Simulation summary

Within r2SCAN, N on O's site in amorphous InGaZnO4 (cooled at 3 K/ps) (charge 0, with N bonded to Ga at 1.86 Å, Zn at 1.92 Å, Zn at 1.97 Å) (remark: a learned potential made the glass) is found to have a QTAIM charge of that N atom of -1.15 e.